TiHf₂S₃Se₃, two-dimensional crystal / GGA-PBEsol / EA 5.32 eV
GeSi₃ (P4̄m2, #115) / PET-OMAD-S (machine-learned potential) / average volume per atom 20.6 Å3/atom
AlInZnS₄ (I4̄, #82) / PET-MAD-S 1.6+D3(BJ) (machine-learned potential) / lowest Γ-point phonon frequency excluding acoustic modes (imaginary reported as negative) 95.09 cm-1
Pd₂Pt₂GeSi₃ (Pm, #6), +1% (001) biaxial strain / GGA-PBE / lattice parameter a 5.749 Å / lattice parameter b 3.623 Å / c 6.056 Å / density 10.00 g/cm³ / average nearest-neighbor distance 2.455 Å / shortest Si–X distance (X in the first shell) 2.418 Å
VBiC₂ (P6₃mc, #186) / PBE0 / calculated smallest valence-to-conduction band gap at the same k-point 1.448 eV
Ge₃N₄ (I4̄3d, #220) / r2SCAN+D3(BJ)-ATM / calculated energy band gap 2.47 eV
HfFeIn (P21/m) / GGA-PBE / average volume per atom 18.1 Å3/atom
BiCdLi (F4̄3m, #216) / GGA-PBEsol / average volume per atom 26.1 Å3/atom